Computed values

At the r²SCAN+rVV10 with HSE06 band edges level, boron on the antimony site (BSb) in Al2SbAs in P-4m2 (ordered alloy) (remark: a further charge may be stable) shows a highest stable charge of 0.00 e and a lowest stable charge of -2 e.
At the HSE06 hybrid DFT level, interstitial As in Mg3CdTe4 in P-43m (an ordered alloy) (remark: a lower state may be missing; the guest may have taken a host atom's site; a further charge may be stable; this method missed its lab check) shows a highest stable charge of 3 e.